Simulation summary

Q: What does r²SCAN + SOC give for trigonal BaCa2P2 (P-3m1)?
A: The valence spin splitting is 0.00 meV, the valence spin splitting coefficient α is 0.00 eV Å, the conduction spin splitting is 0.00 meV and the conduction spin splitting coefficient α is 0.00 eV Å.

Q: What does r²SCAN + SOC give for Na2Be2Si3O9 (Pnma)?
A: The valence spin splitting is 0.00 meV, the valence spin splitting coefficient α is 0.00 eV Å, the conduction spin splitting is 0.00 meV and the conduction spin splitting coefficient α is 0.00 eV Å.

Q: What does r²SCAN + SOC give for monoclinic BiAuF8 (P21/m)?
A: The valence spin splitting is 0.00 meV, the valence spin splitting coefficient α is 0.00 eV Å, the conduction spin splitting is 0.00 meV and the conduction spin splitting coefficient α is 0.00 eV Å.

Task: estimate the r²SCAN + SOC result for Na2Se·5H2O (Cmcm).
Answer: valence spin splitting 0.00 meV, valence spin splitting coefficient α 0.00 eV Å, conduction spin splitting 0.00 meV and conduction spin splitting coefficient α 0.00 eV Å